compound; symmetry; method; average volume per atom [Å³/atom]
In4Al2As3Sb3; Cm; PET-MAD-S 1.6 (machine-learned potential); 29.6